{"formula": "Sn4CuS8", "sg": "F-43m", "case": "(111) slab", "xc": "DFT (r2SCAN)", "specific surface energy [J m⁻²]": 0.07}
{"formula": "Ba8La", "sg": "I4/mmm", "case": "(411) surface", "xc": "DFT (r2SCAN)", "specific surface energy [J m⁻²]": 0.36}
{"formula": "InFe3Si2", "sg": "P6/mmm", "case": "(21-31) slab", "xc": "DFT (r2SCAN)", "specific surface energy [J m⁻²]": 1.60}
{"formula": "Hf4MoIr3", "sg": "I4/mmm", "case": "(101) surface", "xc": "DFT (r2SCAN)", "specific surface energy [J m⁻²]": 2.42}
{"formula": "AuSc3O", "sg": "Imma", "case": "(130) slab", "xc": "DFT (r2SCAN)", "specific surface energy [J m⁻²]": 1.69}
{"formula": "Sc3LaTe6", "sg": "P2_1/m", "case": "(10-1) slab", "xc": "r2SCAN+rVV10", "specific surface energy [J m⁻²]": 0.63}
{"formula": "La2Ti2O7", "sg": "C2/m", "case": "(110) surface", "xc": "DFT (r2SCAN)", "specific surface energy [J m⁻²]": 0.83}
{"formula": "Ga10ZnO16", "sg": "R3m", "case": "(11-20) slab", "xc": "DFT (r2SCAN)", "specific surface energy [J m⁻²]": 1.42}
{"formula": "cryolite-type CrNa3F6", "case": "(10-2) slab", "xc": "DFT (r2SCAN)", "remark": "perhaps lowered by a distortion", "specific surface energy [J m⁻²]": 0.52}
{"formula": "SnAlF5", "sg": "Immm", "case": "(130) slab", "xc": "r2SCAN+rVV10", "specific surface energy [J m⁻²]": 0.33}
{"formula": "NdBr2Cl", "sg": "Pm", "case": "(10-1) surface", "xc": "r2SCAN+rVV10", "specific surface energy [J m⁻²]": 0.24}
{"formula": "Te2BrCl", "sg": "C2/m", "case": "(001) slab", "xc": "r2SCAN+rVV10", "specific surface energy [J m⁻²]": 0.13}